First-principles data

At the HSE06 level, Sc3C2 in P-3m1 shows a bulk modulus B of 74 GPa. At the SevenNet-0 (machine-learned potential) level, CoFe7 in Fm-3m shows a bulk modulus B of 138 GPa. According to MACE-MPA-0 (machine-learned potential), Ti13Fe3 in Amm2 has a bulk modulus B of 117 GPa. According to r2SCAN, TiWCo9Cu in R3m (remark: doubtful) has a bulk modulus B of 220 GPa. At the vdW-DF2 level, AlB2 in P6/mmm shows a bulk modulus B of 162 GPa. When it is measured, the bulk modulus is 170 GPa. According to PET-OMat-S (machine-learned potential), VNi in P4/nmm has a bulk modulus B of 198 GPa. According to SevenNet-0+D3(BJ) (machine-learned potential), SrRhO6Br in P312 has a bulk modulus B of 80 GPa. At the r2SCAN level, MgTlO6Br in P312 (with the lattice vectors of MgTlO6I) shows a bulk modulus B of 98 GPa.